Calculated properties

Compound  System  Method  Remark  Result
OH-terminated amorphous Ta2O5 (4.7 OH nm⁻²)  reaction [C2H5O]* + HfCl4 → Cl* + [C2H5O]HfCl3 at a full inhibitor layer of ethanol (bound by EtOH + OH* → C2H5O* + H2O; 4.7 per nm²), 1.27 nm² cell  HSE06-D3(BJ)//r2SCAN+rVV10  not checked against measurements; from a constrained structure, not a true saddle; one patch of a glass that a learned potential made; the products lie above the transition state; the slab has a lower form; the top may be a constrained point on the way into the layer  apparent barrier (transition state vs. separated reactants) -0.44 eV
unpassivated clean GaN(10-10) surface  reaction N2H4(g) → NH2* + NH2* (dissociative adsorption; NH2 goes to the Ga atom and NH2 to the N atom) at two top atoms that surface each other across a trough (bare Ga and bare N), 1.32 nm² cell  r2SCAN+rVV10  not checked against measurements  adsorption energy of the reactant before it reacts (negative values mean binding) -2.18 eV; reaction energy relative to the separated reactants -1.70 eV